{"formula": "cubic Sc2O3", "sg": "Ia-3", "case": "Al on Sc's site, charge -1, C1 but nearly S6 symmetry", "xc": "HSE06 at r²SCAN's lattice", "mean distance from Al to 5 O neighbours (for the defect's Al) [Å]": 1.962}